orthorhombic PbCl2; r2SCAN shifted to the HSE06 gap+SOC; lowest photon energy with direct absorption coefficient α_dir ≥ 1 μm⁻¹ 3.55 eV; calculated onset–gap separation (E_onset − E_gap) 0.21 eV; lowest photon energy with direct absorption coefficient α_dir ≥ 10 μm⁻¹ 3.97 eV; direct absorption coefficient at 589 nm 0.00 per μm; limiting efficiency of a 0.5-micrometre-thick solar cell based on the direct absorption spectrum 1.0 %